DFT results

| Formula | Symmetry | System | Functional | Remark | Result | observed |
|---|---|---|---|---|---|---|
| BaY2O4 | Fd-3m | - | r2SCAN | - | lowest zone-center optical phonon frequency (negative if imaginary) 110.7 cm^-1; κ_l,avg (300 K) 9.153 W/(m K); orientation-averaged phonon thermal conductivity at room temperature for isotopically pure material 9.173 W/(m K) | BaY2O4 (orthorhombic, Pnma): thermal conductivity = 3.1 W/(m K) (298 K) |
| AlSbO₄ | P2₁ | - | r2SCAN | without LO-TO splitting | ω_max(Γ) 1042 cm^-1 | - |
| Nb2Mn3Sn | R-3m | on the lattice of Nb2Mn3Ge | r2SCAN | - | net spin moment 0.8 Bohr magnetons per atom | - |
| PbCdBr₂I₂ | C2/m | strained +1.12% in shear between [010] and [001] | LDA | - | calculated smallest direct gap 2.554 eV | - |
| Cd₄PbSTe₄ | R3m | - | BLYP+D3(BJ) | doubtful: it includes the strain energy of another functional's geometry | formation energy from the elements -0.3 eV atom⁻¹ | - |
| Cd₅MgSTe₅ | P3m1 | - | PET-OMat-S (machine-learned potential) | - | modulus of rigidity (Hill average) 13.13 GPa; Young's modulus E in the Hill approximation 35.17 GPa; elastic stiffness coefficient c11 54.80 GPa; elastic stiffness coefficient c12 30.02 GPa; elastic stiffness coefficient c13 23.98 GPa; elastic stiffness coefficient c33 62.92 GPa | - |
| InAl₂P₂As | P3m1 | - | r2SCAN | - | a 4.007 angstrom; unit-cell parameter c 9.887 angstrom; mass per unit volume 3.691 g/cm^3; average distance from each atom to its closest neighbor 2.431 angstrom; minimum first-shell distance around As 2.436 angstrom; d_max from As to its first coordination shell 2.551 angstrom | - |
| CaSnCl₄ | C2/m | - | r2SCAN+rVV10 | - | calculated smallest direct gap 3.344 eV | - |
| VWSi₂C₄ | P3m1 | cell parameters taken from HfWSi₂C₄ | PBEsol | - | density of states within about 0.2 eV of the Fermi energy 0.401 states/eV per atom | - |
| Si₂CGe | R3m | - | HSE06 | - | volume 15 Å³ per atom | - |
| TaZrC | P31m | - | PBEsol | - | K_0 214 GPa | - |
| Ti2InAl3 | Cmmm | - | PBEsol | - | K_0 109 GPa | - |
| YBi3Se4F4 | P3m1 | - | HSE06+D3(BJ) | - | volume 20 Å³ per atom | - |
| MgMnCo₂ | P4/mmm | under biaxial strain of -2.25% in the (001) plane | HSE06 | doubtful: it relaxed to a cell whose proportions differ from the given one's by over 8% | calculated energy gap 0.0 eV | - |
| Ti₂Ge₅C₇ | R3m | under biaxial strain of +2.4% in the (0001) plane | PET-OMat-S (machine-learned potential) | - | E(ε) − E(0) 16.11 meV per atom; direction-averaged in-plane stress σ_ip (positive for tension) 8.059 GPa | - |
| Zn₂PbSeS₃ | Cm | - | r2SCAN+SOC | - | formation energy from the elements -0.6 eV atom⁻¹ | - |
| SrHg₃Ga | I4mm | ε = +1.5% along [100], all other strain components zero | HSEsol | - | calculated energy gap 0.0 eV | - |
| YCu2Pb | Fm-3m | - | PBEsol | - | volume 18 Å³ per atom | - |
| Ga₂Al₂N₃P | P3m1 | under biaxial strain of -0.8% in the (0001) plane | LDA | - | volume 12 Å³ per atom | - |
| Ni₂CuAl | I4/mmm | +1% biaxial (001) strain at constant perpendicular cell length | r2SCAN | - | lowest zone-center optical phonon frequency (negative if imaginary) 190.9 cm^-1 | - |
| ZrCuGa₂ | P4/mmm | P = 1.5 GPa | r2SCAN+SOC | - | density of states within about 0.2 eV of the Fermi energy 0.328 states/eV per atom; average Fermi velocity 6.416 10⁵ m/s | - |
| Zr2SiGeO8 | I-4m2 | -1% biaxial strain in the (110) plane | PBEsol | - | static dielectric constant 14 | - |
| MgMo₂Rh₃ | P4/mmm | - | SevenNet-l3i5 (machine-learned potential) | - | elastic stiffness coefficient c44 87.81 GPa; polycrystalline Poisson's ratio ν (Hill average) 0.330; aggregate compressional wave velocity V_P 5.156 km/s; transverse acoustic velocity v_T in polycrystalline form 2.595 km/s; Debye temperature Θ_D from the average sound velocity 349.8 K | - |
| Ta₂Nb₂AsN₃ | Pmm2 | under biaxial strain of +1.6% in the (001) plane | r2SCAN | - | E(ε) − E(0) 11.30 meV per atom; direction-averaged in-plane stress σ_ip (positive for tension) 8.901 GPa | - |
| NiAgIn4 | P4/mmm | - | PBEsol | - | K_0 75 GPa | - |
| Ga4Al3Sb4As3 | R3m | - | PBEsol | - | volume 26 Å³ per atom | - |
| ScNi₃B₂ | P6/mmm | - | HSE06 | - | calculated energy gap 0.0 eV | - |
| Ba₂Lu₂O₅ | P4/mmm | under biaxial strain of +1.5% in the (001) plane | MACE-MPA-0 (machine-learned potential) | - | volume 18 Å³ per atom | - |
| MnCo2Sn | Fm-3m | +3% biaxial strain in the (001) plane, other dimensions held | PBEsol | without LO-TO splitting | ω_max(Γ) 221 cm^-1 | - |
| MoN | P6₃/mmc | - | WC | - | density of states within about 0.2 eV of the Fermi energy 0.386 states/eV per atom | - |
| CuIn3P2Se2 | P-4m2 | - | r2SCAN | - | volume 25 Å³ per atom | - |
| HfTa₂N | P4/nmm | - | PET-OMat-S (machine-learned potential) | - | elastic stiffness coefficient c44 89.55 GPa; polycrystalline Poisson's ratio ν (Hill average) 0.321; aggregate compressional wave velocity V_P 4.564 km/s; transverse acoustic velocity v_T in polycrystalline form 2.341 km/s; Debye temperature Θ_D from the average sound velocity 315.1 K | - |